Calculated properties

With HISS, we obtain for Ga_Hf near the a-HfO2/a-InGa3Zn2O8 interface (1.7 Å deep in the a-HfO2 layer measured from interface 1, bonded to 5 O) (remark: one site in one model; shallow levels aren't counted) a stable charge state at the VBM of amorphous InGa3Zn2O8 of 0.00 e and a thermodynamically stable charge state for E_F at the a-InGa3Zn2O8 CBM of -1 e.

With r²SCAN, we obtain for an O atom (neighbours Ga at 1.86 Å (which has 4 O), Ga at 1.93 Å (5 O), Ga at 2.02 Å (5 O); 2.68 Å from the defect) at an O vacancy with one H 2.9 Å away (charge 0; as H on metal; the missing O was bonded to 3 Ga; the metals nearest to the vacant site are Ga at 1.4 Å, Ga at 1.8 Å, Ga at 2.6 Å, Ga at 3.4 Å and Ga at 3.5 Å) in Ga2O3 in the amorphous state (remark: not checked against measurements; a learned potential made the glass; this form is never the stable one in HSE06) a ¹⁷O isotropic hyperfine coupling constant of -89.0 MHz, a smallest-magnitude principal value of the ¹⁷O hyperfine tensor of -65.0 MHz, a ¹⁷O HFC tensor principal value of intermediate magnitude of -66.0 MHz and a ¹⁷O hyperfine principal value (largest in magnitude) of -136 MHz.

With rev-vdW-DF2, we obtain for Al(CH3CH(CH2)CH3)(dmap) adsorbed on Al-terminated Ni2Al3(10-11) (dmap: 1-dimethylamino-2-propoxide) an Al–N bond length in the adsorbate of 2.10 angstrom and a maximum C–N bond distance in the adsorbate of 1.49 angstrom.

With ωB97X-D3(BJ), we obtain for the gas-phase reaction Hf(CH3O)3Cp + SiH(NH2)3 → HfH(CH3O)2Cp + Si(NH2)3(OCH3) (second reactant: a molecular model of a hydride on nitride; surface modeled: silicon nitride) a reaction entropy ΔS_r (298 K, 1 bar) of 0.5 J/(mol K).

With r²SCAN-D4/SMD//B3LYP-D4, we obtain for the aqueous cleavage of the Si-O bond of Si(OH)3-OB(OH)3⁻ (a cluster model of borosilicate glass) by HF with HCl (microsolvated by 3 additional H2O, c(preassociated etchant) = 1 mol/L, associative path) (remark: this method missed its lab check; in ωB97M-V/SMD it lies below a neighboring minimum, so is no barrier from that side) a G(TS2) − G(separated reactants) for H transfer at 25 °C of -17.1 kJ mol⁻¹ and a free energy of the H-transfer transition state TS4 relative to the isolated reactants at 25 °C of -15.3 kJ mol⁻¹.

Calculations on the gas-phase dissociative ionization e⁻ + NbCl5(py) → NbCl4(py) + Cl⁺ + 2 e⁻ (py: pyridine) with ωB97M-V//ωB97X-D3(BJ) (remark: not checked against measurements) yield a 0 K thermochemical threshold energy of 15.77 eV.

Calculations on an O atom (bonded to 2 In and 1 Ga; 2.87 Å from the defect) at an O vacancy (charge +2; the missing O was bonded to 2 Ga and 2 Zn; nearest metals Ga at 2.1 Å, Zn at 2.2 Å, Zn at 2.3 Å, Ga at 2.4 Å and In at 3.4 Å) in amorphous phase of InGaZnO4 (3 K/ps quench) with LAK on r²SCAN geometries (remark: such values missed their lab check; a learned potential made the glass) yield a ¹⁷O quadrupole coupling constant (C_Q) of 4.00 MHz.

With HSE, we obtain for monoclinic (P21/c) ZrO2 with Sc on 6.25% of the cation sites and H on 3.12% of the anion sites (stress-free, one quasi-random Zr30Sc2O62H2 cell) (remark: not checked against measurements) a calculated band-gap energy (counting any defect levels) of 5.42 eV.

Calculations on the gas-phase reaction GeCl2(OH)2 + H2O → GeCl(OH)3 + HCl with ωB97M-V//ωB97X-D3(BJ) yield a ΔH of reaction at 298 K of 24.0 kJ mol⁻¹, a ΔG_rxn (100 °C, 1 bar) of 23.8 kJ mol⁻¹, a ΔG_rxn (200 °C, 1 bar) of 23.6 kJ mol⁻¹, a ΔG_rxn (300 °C, 1 bar) of 23.3 kJ mol⁻¹ and a ΔG_rxn (400 °C, 1 bar) of 22.8 kJ mol⁻¹.

With HSE, we obtain for the (N_{O}–H_{i}) defect complex in bixbyite indium sesquioxide (total spin moment of 1 μB in the +1 charge state and 0 μB in the 0 charge state, with a metastable structure in the +1 charge state) (remark: one charge is never the lowest (negative U); such values missed their lab check) an emission FWHM at 0 K for electron capture in charge state +1 of 0.49 eV.

Calculations on an O atom (bonded to 4 Zn; 3.75 Å from the defect) at interstitial H (charge -1; as a hydroxyl; nearest metals Zn at 2.4 Å, In at 2.8 Å, In at 2.9 Å, In at 3.0 Å and In at 3.1 Å) in amorphous In-Zn oxide (In:Zn = 2:1) with HSE06 on r²SCAN geometries (remark: such values missed their lab check; a learned potential made the glass; metals trap two of the electrons, and in HSE06 such forms are almost never as stable as charge +1; the sign means little, as η is near 1) yield a ¹⁷O quadrupole coupling constant (C_Q) of 1.63 MHz.

With RPBE ΔSCF on r²SCAN+rVV10 geometries, we obtain for a C atom (bonded to H and 2 C, and to Cu of the surface; one of 3 alike) of intact adsorbed Ru(EtCp)2 on clean (100) surface of copper (adsorbate coverage of 0.99 per nm²) (remark: its lab check passed, but had no case like this; partly dissociated, with a bond stretched by over 18%) a C 1s binding energy (referenced to the Fermi level, calibrated to one measured line) of 284.27 eV.

With r²SCAN, we obtain for an O vacancy holding two H (charge +2) in a-In–Ga–Zn–O with cation ratio In:Ga:Zn = 2:1:3 (remark: not checked against measurements; a learned potential made the glass; without the cell's charged background, about 0.2 eV higher per unit of positive charge; with the core hole its sign may differ; some sites include a lasting rearrangement of the glass) an initial-state O 1s core-level shift (CLS) in binding energy versus the same atoms in the pristine host, averaged first over non-OH O within a 4 Å radius of the defect and then over 7 defect sites of 0.20 eV, an initial-state O 1s ⟨E_B(with defect) − E_B(without defect)⟩ over the same non-OH O atoms within 4 Å of the defect (minimum of 7 sites) of 0.12 eV and a ΔBE(O 1s) (initial state, with defect minus without for the same atoms, mean over non-OH O at r ≤ 4 Å from the defect, max over 7 sites) of 0.29 eV.

Calculations on the (Ca_{Ga}–Cd_{Ga}) defect complex in wurtzite gallium(III) nitride (P63mc, no. 186) (total magnetic moment 1 μB for q = +1 and 0 μB for q = 0) with HISS (remark: the spin is unsure; may be a broken-symmetry spin state; this method missed its lab check) yield a charge-state transition level (+/0) referenced to the VBM of 0.26 eV and a charge-state transition level (+/0) under the CBM of 3.80 eV.

Calculations on a Zn atom (neighbours O at 1.89, 1.91 and 1.94 Å; nearest metal Zn at 2.71 Å; 1.85 Å from the defect) at an O vacancy (charge +2; the missing O was bonded to 4 Zn; nearest metals Zn at 1.9 Å, Zn at 1.9 Å, Zn at 2.1 Å, Zn at 2.3 Å and Zn at 3.4 Å) in amorphous InZnO_x (In/Zn = 1/5) with HSE06 on r²SCAN geometries (remark: such values missed their lab check; a learned potential made the glass; includes a lasting rearrangement of the glass) yield a ⁶⁷Zn NQCC (C_Q) of 50.8 MHz and a quadrupolar asymmetry of 0.38.

Calculations on the (C_{O}–Va_{O}) defect complex in sapphire (aluminium oxide) (total spin moment of 1 μB in the +1 charge state and 0 μB in the 0 charge state, with a metastable structure in the +1 charge state) with HISS (remark: such values missed their lab check) yield an emission FWHM at 0 K for electron capture in charge state +1 of 0.72 eV and a spectral width of the emission at T = 0 K (h⁺ capture, initial q = 0) of 0.75 eV.

With PBEsol with spin-orbit coupling, we obtain for an α-In2Se3-type single layer of AlGaSe2Te whose five atomic planes run Se, Al, Te, Ga, Se from the bottom up (relaxed starting from the polar arrangement, bottom metal 4-fold, top metal 6-fold coordinated) (remark: not checked against measurements; rough, as the gap is nearly or fully closed; the polar form is unstable; another form is lower than the polar one) a VBM energy at 0.04 of the way from Γ to K, with the vacuum level above the slab set to zero of -4.658 eV and an E_C(M) − E_vac,top of -5.114 eV.

Calculations on AlN (wurtzite), Be content 25% and Ge content 25% of cation sites (no applied stress, one quasirandom Al24Be12Ge12N48 supercell, single-domain homogeneous reversal by way of the h-BN-type structure) with r²SCAN (remark: the same calculation in r2SCAN+rVV10 missed its lab check; real films switch at far lower fields) yield an intrinsic coercive field from the maximum slope of the switching path, forward of 37.1 MV/cm and an intrinsic E_c from the steepest slope of the path (backward) of 37.2 MV/cm.

Calculations on the reaction Ni(acac)2* → Ni(CH3C(O)CC(CH3)O)(acac)* + H* on Al/Ni-terminated NiAl(110) precovered with 1.8 CH3CH(CH2)CH3 per nm² (1.64 nm² cell, acac: acetylacetonate) with rev-vdW-DF2 yield a stretched C-H bond length in the TS geometry (bond breaking) of 1.60 angstrom, a magnitude of the imaginary frequency at the transition state in the rigid-slab approximation of 844 1/cm, a Q_ads^TS (Bader, net) of -1.48 e and an E_ZPE(TS) − E_ZPE(IS) of -0.13 eV.

Calculations on Sr,Nb-codoped polar orthorhombic HfO2 (Pca2₁) with 3.12% Sr and 6.25% Nb on the cation sites (zero pressure, one Hf29Nb2SrO64 SQS) with HSE yield a mean static k value at fixed strain of 22.5, a static dielectric constant along the long a axis at fixed strain of 19.7, an ε_22(0), electronic plus ionic, at fixed strain of 24.8 and an ε_c at fixed strain (static, polar axis) of 23.0.

Calculations on Si/Ti-terminated Ti5Si3(0001) with one Si atom 2.6 Å below the surface replaced by Ag with rev-vdW-DF2 yield a z(Ag) − z(top atoms of clean surface) of -2.55 angstrom, an Ag offset from the lattice site of 0.07 angstrom, an Ag–Ti NN distance of 2.62 angstrom, an Ag–Si NN distance of 2.90 angstrom, a QTAIM charge of Ag of -1.45 e and a greatest distance moved by a host atom of 0.14 angstrom.

With RPBE//rev-vdW-DF2, we obtain for the dissociation of SiCl4* into SiCl3* and Cl* on the Si-terminated (112) surface of tetragonal WSi2 precovered with 14.5 Si/nm² (lateral cell area: 1.24 nm²) (remark: the surface itself rearranges; the search may have missed a lower arrangement of the layer; the saddle is mainly another motion than the bond's breaking) a reverse barrier height, E_b,rev, from products at infinite separation on the surface of 2.16 eV.

Calculations on the monoanion [Sn(SO4)(OH)(H2O)2]⁻ in water solution (distorted seesaw, singlet, ligand bound by 1 sulfuryl O; ligand, in any protonation state: sulfate) with B3LYP-D4/C-PCM with no outer waters yield a Sn–sulfuryl O bond length of 2.224 angstrom, a Sn–OH bond length of 2.077 angstrom, a shortest Sn–O(water) distance of 2.581 angstrom and a max. tin–water bond length r(Sn–O_w) of 2.597 angstrom.

With HSE, we obtain for the (Zn_{Al}–H_{i}) defect complex in wurtzite aluminum nitride (P63mc, no. 186) (charge +1, spin 1/2, about Cs symmetry, nucleus: N with 3 Al at 1.90 to 1.94 Å and 1 Zn at 2.04 Å, with the most spin) a local p-channel spin population (PAW-sphere projection) of 0.333 electrons.